Simulation summary

## SrPbTiSnO6 (F-43m)
PBE+U results
remark: doubtful: the cell and its end members may not have kept one structure
enthalpy of mixing ΔH_mix from the Fm-3m end members Pb2TiSnO6 and Sr2TiSnO6: -1.186 meV per atom